shorted FeCAP made of (001)-oriented Pca21 HfO2 and (100)-oriented, oxygen-terminated RuO2 electrodes, 8 cation planes thick, rutile RuO2 strained to fit the film, abrupt single-domain model, polarization counted from cubic fluorite by LDA on r2SCAN+rVV10 geometries (remark: the same calculation in HSE06 missed its lab check; an electrode reconstructed; sensitive to spin) → electron barrier (interface that the polarization points away from) 3.47 eV, electron barrier (interface that the polarization points toward) 1.93 eV, hole barrier (interface that the polarization points away from) 0.79 eV, hole barrier (interface that the polarization points toward) 2.33 eV
perovskite-phase SrTiO3 with Ba occupying 3 of the Sr sites in 8 formula units, space group Cm, single quasi-random configuration, relaxed stress-free cell by r2SCAN+rVV10 (remark: not checked against measurements) → share of O in the valence band edge 0.99, share of Ti in the conduction band edge 0.92, share of O in the conduction band edge 0.06
the gas-phase dissociation OsO3 → OsO2 + O by B2GP-PLYP-D3(BJ)//ωB97X-D3(BJ) (remark: not checked against measurements) → bond dissociation energy at 0 K 6.40 eV
α-cristobalite SiO2(101) with 4.9 single silanols per nm², etch step (*O)3SiF + HF(g) + H2O(g) → (*O)2SiF2 + *OH + H2O(g) (HF breaking the Si-O back bond, with H2O as the proton's relay; biaxially strained by +4%), 1.76 nm² cell by r2SCAN+rVV10 → length of the new Si-F bond in the product 1.58 Å, length of the new O-H bond in the product 0.96 Å
4-layer stack of InSe in AbbA BccB CaaC AbbA stacking, stacking listed bottom to top, anions in uppercase, under an out-of-plane electric field D/ε0, positive pointing up, fixed atomic positions, step = top minus bottom vacuum potential, excluding the drop of the applied field itself by LDA (remark: not checked against measurements) → electrostatic potential step at -2 V/nm -5902.9 mV, electrostatic potential step at -1 V/nm -2964.7 mV, electrostatic potential step at -0.4 V/nm -1206.9 mV, electrostatic potential step at 0 V/nm -33.9 mV, electrostatic potential step at 0.4 V/nm 1139.0 mV, electrostatic potential step at 1 V/nm 2898.5 mV
bare Ru(0001), reaction Ru(EtCp)(dmpd) → C14H19Ru* + H* (by C-H scission; Ru(EtCp)(dmpd) = (2,4-dimethylpentadienyl)(ethylcyclopentadienyl)ruthenium) at a full inhibitor layer of pyridine (bound by pyridine → pyridine*; 2.5 per nm²), less one molecule per cell,, 1.57 nm² cell, gas at 10 Pa by transition-state theory on rev-vdW-DF2//r2SCAN+rVV10 (remark: not checked against measurements; an unconfirmed saddle; with estimated vibrations) → Arrhenius activation energy of the reaction from the adsorbed state (250 °C) 0.30 eV, log10 of the rate constant of the reaction from the adsorbed state in s⁻¹ (250 °C) 10.2, log10 of the reverse rate constant in s⁻¹ (250 °C) 6.4, log10 of the reaction probability per collision (250 °C) 0.0
reaction cyclo[C(CH2CH3)(Si)CHCHCHCH]* → (EtCp)* + Si* on Ni-terminated δ-Ni2Si(100) (axes b < a < c) by RPBE//rev-vdW-DF2 → activation barrier from the adsorbed reactant 0.62 eV
adsorbed SiH4 on Si-terminated CoSi2(111) by rev-vdW-DF2 (remark: this method missed its lab check; an adsorbed state has a lower form, perhaps behind a barrier) → adsorption energy (negative if bound) -0.21 eV